Relaxed structures from a DFT study of octafluorocyclobutane adsorbed on hydroxylated wurtzite ZnO(0001), with 5.6 bridging OH per nm²

They can include metastable forms and reference structures, such as a clean host or a free molecule. Learned potentials proposed many of the starting structures, and made any amorphous part.

A slab (C4F8H12O54Zn48), relaxed in r2SCAN+rVV10 with the first 54 atoms held:
126
Lattice="11.174 0 0 -5.587 9.677 0 0 0 33" pbc="T T F"
H 0.863 1.576 5
H 6.45 1.576 5
H 0.863 4.802 5
H 6.45 4.801 5
H 0.863 8.027 5
H 6.45 8.027 5
O 0.86 1.577 5.964
O 6.447 1.577 5.964
O 3.672 3.197 5.997
O 9.259 3.197 5.997
O 0.86 4.803 5.964
O 6.447 4.803 5.964
O -1.915 6.423 5.997
O 3.672 6.423 5.997
O 0.86 8.028 5.964
O 6.447 8.029 5.964
O -1.915 9.648 5.997
O 3.672 9.649 5.997
Zn 4.475 1.585 6.592
Zn 10.062 1.585 6.592
Zn 1.898 3.19 6.626
Zn 7.486 3.19 6.626
Zn -1.112 4.81 6.592
Zn 4.475 4.81 6.592
Zn -3.688 6.416 6.626
Zn 1.899 6.416 6.626
Zn -1.112 8.036 6.592
Zn 4.475 8.036 6.592
Zn -3.688 9.642 6.626
Zn 1.898 9.642 6.626
O 4.606 1.587 8.586
O 10.193 1.587 8.586
O 1.752 3.179 8.559
O 7.339 3.179 8.559
O -0.981 4.812 8.586
O 4.606 4.812 8.586
O 1.752 6.405 8.559
O 7.339 6.405 8.559
O -0.981 8.038 8.586
O 4.606 8.038 8.586
O -3.836 9.63 8.559
O 1.752 9.63 8.559
Zn 3.638 3.2 9.166
Zn 9.225 3.2 9.166
Zn -1.949 6.425 9.166
Zn 3.638 6.425 9.166
Zn -1.949 9.651 9.166
Zn 3.638 9.651 9.166
Zn 0.864 1.565 9.272
Zn 6.451 1.565 9.272
Zn 0.864 4.791 9.272
Zn 6.451 4.79 9.272
Zn 0.864 8.016 9.272
Zn 6.451 8.016 9.272
O 3.581 3.193 11.131
O 9.174 3.193 11.123
O -2.008 6.422 11.126
O 3.583 6.418 11.129
O -2.004 9.645 11.129
O 3.58 9.642 11.126
O 0.888 1.57 11.228
O 6.472 1.574 11.23
O 0.888 4.806 11.228
O 6.472 4.802 11.23
O 0.887 8.027 11.231
O 6.474 8.026 11.231
Zn 4.557 1.579 11.68
Zn 10.144 1.577 11.671
Zn -1.03 4.81 11.67
Zn 4.557 4.808 11.68
Zn -1.029 8.031 11.678
Zn 4.557 8.032 11.679
Zn 7.372 3.188 11.948
Zn 1.771 3.188 11.951
Zn 1.782 6.416 11.963
Zn 7.367 6.413 11.96
Zn -3.805 9.637 11.961
Zn 1.78 9.639 11.96
O 4.533 1.582 13.613
O 10.121 1.575 13.595
O -1.053 4.811 13.593
O 4.533 4.804 13.613
O -1.05 8.029 13.605
O 4.536 8.032 13.605
O 7.399 3.19 13.946
O 1.78 3.19 13.955
O 1.801 6.42 13.971
O 7.383 6.411 13.969
O -3.785 9.636 13.969
O 1.797 9.646 13.968
Zn 3.702 3.193 14.268
Zn 9.31 3.194 14.298
Zn -1.874 6.418 14.31
Zn 3.717 6.422 14.32
Zn -1.869 9.639 14.316
Zn 3.714 9.645 14.309
Zn 0.67 1.572 14.56
Zn 6.272 1.587 14.565
Zn 0.669 4.809 14.561
Zn 6.272 4.794 14.565
Zn 0.676 8.031 14.574
Zn 6.263 8.027 14.573
O -0.325 3.197 15.701
O 5.334 3.192 15.705
O -0.313 6.411 15.7
O 5.276 6.425 15.704
O -0.308 9.637 15.703
O 5.277 9.652 15.699
H -0.521 3.208 16.641
H 10.736 0.003 16.65
F 2.605 1.813 16.652
H 5.412 3.199 16.663
F 2.581 4.526 16.696
H -0.441 6.386 16.651
H 5.144 6.431 16.655
H -0.439 9.638 16.654
C 2.933 2.366 17.82
C 2.936 3.944 17.842
F 4.068 1.83 18.284
F 4.08 4.471 18.293
F 0.623 1.843 18.42
F 0.652 4.502 18.528
C 1.77 2.355 18.88
C 1.791 3.927 18.923
F 2.096 1.776 20.038
F 2.167 4.423 20.106

A slab (C4F8H12O54Zn48), relaxed in r2SCAN+rVV10 with the first 54 atoms held:
126
Lattice="11.174 0 0 -5.587 9.677 0 0 0 33" pbc="T T F"
H 0.863 1.576 5
H 6.45 1.576 5
H 0.863 4.802 5
H 6.45 4.801 5
H 0.863 8.027 5
H 6.45 8.027 5
O 0.86 1.577 5.964
O 6.447 1.577 5.964
O 3.672 3.197 5.997
O 9.259 3.197 5.997
O 0.86 4.803 5.964
O 6.447 4.803 5.964
O -1.915 6.423 5.997
O 3.672 6.423 5.997
O 0.86 8.028 5.964
O 6.447 8.029 5.964
O -1.915 9.648 5.997
O 3.672 9.649 5.997
Zn 4.475 1.585 6.592
Zn 10.062 1.585 6.592
Zn 1.898 3.19 6.626
Zn 7.486 3.19 6.626
Zn -1.112 4.81 6.592
Zn 4.475 4.81 6.592
Zn -3.688 6.416 6.626
Zn 1.899 6.416 6.626
Zn -1.112 8.036 6.592
Zn 4.475 8.036 6.592
Zn -3.688 9.642 6.626
Zn 1.898 9.642 6.626
O 4.606 1.587 8.586
O 10.193 1.587 8.586
O 1.752 3.179 8.559
O 7.339 3.179 8.559
O -0.981 4.812 8.586
O 4.606 4.812 8.586
O 1.752 6.405 8.559
O 7.339 6.405 8.559
O -0.981 8.038 8.586
O 4.606 8.038 8.586
O -3.836 9.63 8.559
O 1.752 9.63 8.559
Zn 3.638 3.2 9.166
Zn 9.225 3.2 9.166
Zn -1.949 6.425 9.166
Zn 3.638 6.425 9.166
Zn -1.949 9.651 9.166
Zn 3.638 9.651 9.166
Zn 0.864 1.565 9.272
Zn 6.451 1.565 9.272
Zn 0.864 4.791 9.272
Zn 6.451 4.79 9.272
Zn 0.864 8.016 9.272
Zn 6.451 8.016 9.272
O 3.578 3.196 11.13
O 9.171 3.197 11.125
O -2.009 6.426 11.125
O 3.58 6.424 11.127
O -1.999 9.649 11.126
O 3.581 9.649 11.128
O 0.888 1.57 11.231
O 6.473 1.572 11.23
O 0.888 4.802 11.229
O 6.472 4.798 11.23
O 0.89 8.024 11.231
O 6.471 8.022 11.229
Zn 4.557 1.586 11.682
Zn 10.144 1.584 11.675
Zn -1.031 4.813 11.67
Zn 4.554 4.811 11.673
Zn -1.027 8.034 11.675
Zn 4.554 8.035 11.68
Zn -3.801 9.631 11.949
Zn 1.773 3.187 11.959
Zn 7.371 3.184 11.954
Zn 1.78 6.412 11.965
Zn 7.366 6.411 11.957
Zn 1.78 9.638 11.96
O 4.535 1.6 13.612
O 10.125 1.597 13.603
O -1.056 4.831 13.592
O 4.526 4.821 13.601
O -1.048 8.044 13.6
O 4.531 8.044 13.606
O 1.778 3.178 13.97
O 7.395 3.182 13.956
O 1.795 6.409 13.974
O 7.379 6.407 13.966
O -3.777 9.62 13.953
O 1.799 9.64 13.969
Zn 3.706 3.211 14.289
Zn 9.311 3.214 14.308
Zn -1.877 6.436 14.307
Zn 3.711 6.433 14.321
Zn -1.863 9.655 14.31
Zn 3.716 9.66 14.31
Zn 0.686 1.549 14.532
Zn 6.269 1.582 14.575
Zn 0.662 4.805 14.573
Zn 6.264 4.792 14.551
Zn 0.676 8.029 14.573
Zn 6.261 8.022 14.568
O 5.297 3.216 15.698
O -0.346 3.258 15.729
O -0.322 6.446 15.704
O 5.267 6.436 15.703
O -0.307 9.665 15.7
O 5.293 9.673 15.687
H 5.14 0.024 16.65
H 10.765 0.07 16.638
F 2.419 1.775 16.636
H 5.275 3.361 16.647
H -0.608 3.455 16.632
H -0.449 6.491 16.655
H 5.129 6.481 16.653
F 2.497 3.941 17.041
C 2.422 2.719 17.577
F 0.649 1.422 18.6
F 4.011 1.263 18.684
C 3.491 2.497 18.709
C 1.281 2.601 18.652
F 0.396 3.599 18.682
F 4.469 3.405 18.773
C 2.364 2.646 19.79
F 2.404 3.837 20.401
F 2.296 1.668 20.693
